Compound	Symmetry	Functional	Remark	net magnetic moment μ [μB per atom]
Mg4Sr9Sb9	Pbam, No. 55	r²SCAN	-	0.00
Zr6Tl2N5	R-3m, No. 166	r²SCAN	-	0.00
Co2SrF6	Cm, No. 8	r²SCAN	-	0.00
W4TaC5	P6_3/mmc, No. 194	r²SCAN	-	0.00
Zn6PdRu	Fm-3m, No. 225	r²SCAN	-	0.00
InMg5Sb4	Cm, No. 8	r²SCAN	-	0.00
TcVNiO7	P-3, No. 147	r2SCAN+U+rVV10	-	0.00
LiSn3	I-42d	HSE06+D3	-	0.00
Ti4GaC2	Pmma	r²SCAN	-	0.00
WBiCsO6	Imma, No. 74	r2SCAN+U	-	0.00
stishovite (SiO2)	P4_2/mnm, No. 136	r²SCAN	-	0.00
Ir3CsO6	P-31m, No. 162	r²SCAN	the magnetic order is undecided	0.07
SiS2F12	R-3, No. 148	r2SCAN+rVV10	-	0.00
RhSnF7	Imma	r²SCAN	-	0.00
Mg2Ca7Sb2Te6	P-3m1, No. 164	r2SCAN+rVV10	-	0.00
Ag2BiCuAl4O12	P-1	r²SCAN	the magnetic order is undecided	0.10
LaPtGe	P63/mmc	r²SCAN	-	0.00
InTi2C	R-3m, No. 166	r²SCAN	-	0.00
Hg3PdMoNb3C2	P-3m1, No. 164	r²SCAN	-	0.00
Ir10Co8Mn2B	R3m, No. 160	r²SCAN	-	0.00
GaIn5Pt3Cs	Pmmn, No. 59	r2SCAN+rVV10	-	0.00
type-I clathrate Zn3Ba4Ge20	-	r²SCAN	-	0.00
AlCoThH2	P6_3/mmc, No. 194	r²SCAN	-	0.16
TcIrAl3	I4mm	revTPSS	-	0.00